m-hafnium dioxide, pair made of a Nb-for-Hf substitution and F in an interstitial position, charge -2, spin 1, about C1 symmetry, nucleus: Hf with 7 O at 2.03 to 2.35 Å and 1 F at 2.27 Å, 3.38 Å from the atom with the most spin | DFT-HSE06 (remark: hardly checked against measurements for such a metal; the isotropic part lacks core polarization) | isotropic ¹⁷⁷Hf hyperfine coupling a 5.19 MHz | axial ¹⁷⁷Hf hyperfine coupling b (A∥ = a + 2b) -0.15 MHz
HfZrO4 (space group Pc), Ga on Hf's site next to a vacancy of O, polar orthorhombic phase, Hf and Zr in alternate (001) planes, charge -2, spin 1/2, on the O site with 2 Hf and 1 Zr at a mean 2.11 Å, about C1 symmetry, nucleus: Hf with 6 O at 2.03 to 2.33 Å, 3.3 Å from the atom with the most spin | PBEsol on HSE06 geometries (remark: hardly checked against measurements for such a metal; the isotropic part lacks core polarization) | isotropic ¹⁷⁷Hf hyperfine coupling a 8.27 MHz | axial ¹⁷⁷Hf hyperfine coupling b (A∥ = a + 2b) 3.29 MHz